Calculated properties

Compound, Space group, System, Functional, Formation enthalpy [eV atom⁻¹], observed
tetragonal Ba2S3, #109, -, HSE06 hybrid DFT, -1.82, -
monoclinic In4Se5S, #12, -, r2SCAN+rVV10, -0.62, -
orthorhombic La12P4HS8, #25, no spin, r2SCAN meta-GGA, -2.19, -
PbTb5Te4, I4/m, -, r2SCAN+rVV10, -1.45, -
tetragonal LaNi2GeAs, #129, -, r2SCAN meta-GGA, -0.85, -
triclinic Tm4Zr3O12, #2, -, r2SCAN meta-GGA, -3.92, -
rhombohedral Ca3SiO5, -, -, r2SCAN+rVV10, -3.30, "formation enthalpy = -700.6 kcal/mol, or -3.376 eV/atom (hatrurite)"
ScSeS, P-1, -, r2SCAN+rVV10, -1.73, -
Na4MgGe2Se6, C2, -, r2SCAN meta-GGA, -1.05, -
Bi(TeO3)I, P21/c, -, HSE06+D3, -0.99, -
trigonal Ir3Si2, #164, -, r2SCAN meta-GGA, -0.68, -
olivine Cd2GeO4, -, -, r2SCAN+rVV10, -1.60, -
hexagonal MnAl2Si, #194, -, r2SCAN meta-GGA, -0.18, -
triclinic Pb15CoTe24, #1, -, r2SCAN+rVV10, -0.28, -
monoclinic CuAs2O6, #12, -, HSE06 hybrid DFT, -1.10, -
monoclinic Cd2Sn2Sb3P, #5, -, r2SCANh, -0.11, -